the gas-phase dissociative electron attachment e⁻ + HfCl2(OiPr) → HfCl(OiPr)⁻ + Cl was studied in ωB97M-V//ωB97X-D3(BJ) (remark: not checked against measurements), where its thermochemical threshold energy at 0 K equals 4.36 eV. Within ωB97M-V//ωB97X-D3(BJ), the gas-phase dissociative ionization e⁻ + BH2(NEtMe) → BH2 + NEtMe⁺ (rearranged) + 2 e⁻ (remark: not checked against measurements) is found to have a thermochemical threshold energy at 0 K of 10.84 eV.